compound, symmetry, case, method, remark, result
trigonal Li2SnP2, P-3m1, -, MS-B86bl, doubtful: it includes the strain energy of another functional's geometry, energy of formation -0.3 eV/atom
hexagonal Ni7Sn, P-6m2, -, r²SCAN, doubtful: it includes the strain energy of another functional's geometry, energy of formation 0.0 eV/atom
rhombohedral ZnNiO2, R3m, ↑↑↓↓ spin order, GGA-PBEsol, -, mean distance to the nearest neighbour 1.939 Å
Na4Si3Ge, Pmm2, -0.5% biaxial strain in the (010) plane, r²SCAN, -, "density of states within about 0.2 eV of the Fermi level 0.252 states/eV per atom; energy relative to the unstrained cell 0.306 meV/atom; mean in-plane stress, positive in tension -0.456 GPa"